Computed values

compound, symmetry, case, theory, lowest Al–Si antisite pair formation energy [eV]
cubic nickel aluminum silicide (NiAlSi), F-43m, elements: Al and Si, r²SCAN, 0.37